Calculated properties

At the HSE06 level, a thin (110)-oriented layer of ScNi intermetallic (about 9 Å thick, with Cu for the outermost Ni) shows a theoretical band gap of 0.0 eV. According to r2SCAN, Rb2IrO2F4 (C2/m) has a net magnetic moment of 0.1 μB per atom.